We ran r²SCAN on HSE06 geometries on an oxygen vacancy neighboring an yttrium dopant on a zirconium site in monoclinic zirconium dioxide (charge 0, spin 1/2, on the O site with 3 Zr at a mean 2.09 Å, about C1 symmetry, nucleus: Zr with 7 O at 2.06 to 2.27 Å, 3.4 Å from the atom with the most spin) (remark: hardly checked against measurements for such a metal; much of the isotropic part may be the PAW potential's error; the isotropic part is numerically unsure by about 3 MHz; the orbital term is left out, and may be large; the isotropic part lacks core polarization; in a test radical the isotropic part was over 25% off the all-electron value) and found that its ⁹¹Zr isotropic hyperfine coupling constant is -7.65 MHz.